Q: What does PBE0 give for AgNbO3 (Pbcm)?
A: The ΔH<sub>f</sub> is -1.96 eV/atom.

In the lab, FeSi (P213) shows a formation enthalpy of -0.3985 eV/atom (298 K).
Task: estimate the DFT-LDA result for naquite (iron monosilicide).
Answer: ΔH<sub>f</sub> -0.63 eV/atom

Measurements on CdSb (Pbca) find a formation enthalpy of -14.4 kJ/mol (298 K).
Task: estimate the r²SCAN0 result for CdSb (cadmium antimonide) (Pbca).
Answer: ΔH<sub>f</sub> -0.17 eV/atom

Task: estimate the optB88-vdW result for Ce<sub>3</sub>Pd<sub>3</sub>Bi<sub>4</sub> (I-43d).
Answer: ΔH<sub>f</sub> -0.79 eV/atom